1. MgO(111) (hydroxylated, bridging OH: 13.1 nm⁻²), C atom (bonded to 3 H and N; C-N 1.45 Å; one of 6 alike) of intact adsorbed Hf(NMe2)4, areal coverage of 1.09 per square nanometer: r2SCAN on r2SCAN+rVV10 geometries Bader charge of C (ground state) 0.38 e, Bader charge of C (with the core hole, counting its charge) -0.74 e, adsorbate's gain of Bader electrons with the core hole (which overstates the charge transfer) 0.10, range of the initial-state C 1s shifts over the like atoms (highest less lowest) 0.12 eV